MgNb5O12 [C2, no. 5] was studied in SOGGA, where its average DOS within approximately ±0.4 eV of the Fermi level equals 0.300 states/eV per atom.
HfTiY2Zn12 [P-6m2, no. 187] was studied in WC, where its average DOS within approximately ±0.4 eV of the Fermi level equals 0.476 states/eV per atom.